PBE+U run on CaB2VO6 [P-1] finished: net spin moment = 0.10 μ_B/atom
DFT-PBEsol run on Mn3NiN [P-4m2] finished: net spin moment = 0.00 μ_B/atom
DFT-PBE run on orthorhombic Br1 Cl3 Li1 Na3 [Ima2] finished: E_form = -1.73 eV per atom
PET-OMAD-S (machine-learned potential) run on Cs2Sn4Cl5Br5 [Cm], +2.4% uniaxial strain along [100] finished: cell volume per atom = 31.7 Å³/atom